DFT results

r2SCAN+rVV10 predicts that VHfTe4 in C2/m has a magnetic moment of 0.0 Bohr magnetons per atom.
r²SCAN predicts that DyTbO2Se in P3m1 has a hole effective mass in the ab plane of 0.54 m₀ and a hole effective mass along c of 4.1 m₀.
r²SCAN predicts that Al3Ga5Sr2 in Ibam has an atomic volume of 21 A^3/atom.
r²SCAN gives Pb3Zr5Si in P63/mcm a ρλ product along the least favorable axis of 31.5 ×10⁻¹⁶ Ω m².
r²SCAN predicts that PtPdNi2Te6 in R3 has a ⟨q_Bader⟩(Ni) of 0.15 e, a ⟨q_Bader⟩(Pd) of -0.14 e, a ⟨q_Bader⟩(Pt) of -0.43 e and a ⟨q_Bader⟩(Te) of 0.05 e.
r2SCAN+rVV10 gives RbLiNp2Te4 in Cmcm a ⟨q_Bader⟩(Rb) of 0.79 e, a ⟨q_Bader⟩(Li) of 0.87 e, a ⟨q_Bader⟩(Np) of 1.67 e and a ⟨q_Bader⟩(Te) of -1.25 e.
r²SCAN gives CoFe6Si in P4/mmm a bare intraband plasma frequency ħω_p of 5.18 eV, a smallest principal value of unscreened ħω_p of 4.97 eV, a lowest plasmon energy of 17.64 eV, a quasi-static Q_LSPR (−ε1/ε2) at 633 nm of 0.08, a solar-weighted absorptance of an optically thick sample of 37 % and a visible light transmittance of a 10 nm film of 21 %.
r²SCAN gives Y2OSeF2 in P63/m an atomic volume of 16 A^3/atom.
r2SCAN+U predicts that Cs2Co(SO4)2·6H2O in P21/c has a theoretical minimum direct energy gap of 4.06 eV.
r2SCAN+rVV10 gives AuSrBa in P3m1 a magnitude of the Sr quadrupole coupling constant of 6.54 MHz and a maximum strontium nuclear quadrupole resonance (NQR) frequency of 1.09 MHz.
r²SCAN gives W3Si4 in I4/mmm a bulk modulus B of 247 GPa.
r²SCAN predicts that CuNaH3 in P-1 has an E_form of -0.1 eV per atom.
r2SCAN+rVV10 gives Nb2RhTe6 in C2/m an imaginary part of the interband dielectric function at 0.5 eV of 49, an imaginary part of the interband dielectric function at 0.75 eV of 31, an imaginary part of the interband dielectric function at 1 eV of 21, an imaginary part of the interband dielectric function at 1.25 eV of 16, an imaginary part of the interband dielectric function at 1.5 eV of 12 and an imaginary part of the interband dielectric function at 2 eV of 11.
r²SCAN predicts that Mg3LaGe2 in C2/m has an imaginary part of the interband dielectric function at 3 eV of 20 and an imaginary part of the interband dielectric function at 5 eV of 6.6.
r²SCAN predicts that CrMoY2C3 in Cm has a ⟨q_Bader⟩(Y) of 1.73 e, a ⟨q_Bader⟩(Mo) of 0.82 e, a ⟨q_Bader⟩(Cr) of 1.01 e and a ⟨q_Bader⟩(C) of -1.76 e.
r²SCAN gives PtCa2Si3 in Fmmm a real part of the dielectric constant at a wavelength of 633 nm of 7.2 and an imaginary part of the dielectric constant at a wavelength of 633 nm of 11.